Computed values

r²SCAN gives Pb_Ta in LiNbO3-type lithium tantalate a distance from the Pb atom to its nearest neighbour, O (charge +3) of 2.06 Å, a displacement of the Pb atom from the lattice site (charge +3) of 0.10 Å, a distance from the Pb atom to its nearest neighbour, O (charge -1) of 2.08 Å, a displacement of the Pb atom from the lattice site (charge -1) of 0.02 Å, a distance from the Pb atom to its nearest neighbour, O (charge -3) of 2.29 Å and a displacement of the Pb atom from the lattice site (charge -3) of 0.22 Å.
ωB97X-D3(BJ) gives the WO₂Cl₂ + Ga(CH₃)₃ → WO₂(CH₃)Cl + Ga(CH₃)₂Cl ligand-exchange transition state in the gas phase (singlet pathway) a W-Cl distance (breaking bond) of 2.31 Å, a W-Cl Mayer bond order (breaking bond) of 1.03, a Ga-C distance (breaking bond) of 2.57 Å, a Ga-C Mayer bond order (breaking bond) of 0.18, a W-C distance (forming bond) of 2.25 Å and a W-C Mayer bond order (forming bond) of 0.89.